We ran r²SCAN on substitutional Mn at a Si site of the coincidence interface joining Si-terminated NiSi2(111) to O-terminated alpha-quartz SiO2(0001) (1 solute per 0.88 nm², 7:4 surface unit cell match, twist angle 19.1°, SiO2 strain 2.4% and 2.4%) (remark: not checked against measurements; an idealized interface, with no sites tried inside the SiO2; the partner has distorted) and found that its segregation energy at the most stable site, relative to a substitutional site in bulk NiSi2 (negative = favorable segregation) is 0.54 eV. When Co substituting for Ni at the Σ5 (310)[001] symmetric tilt grain boundary in fluorite NiSi2 (solute on the Ni site 3.0 Å away from the interface plane, boundary area of 0.92 nm² per solute atom) is calculated with r²SCAN (remark: not checked against measurements), the E_seg vs. substitutional solute in bulk NiSi2 (E_seg < 0: segregation favored) is 0.24 eV.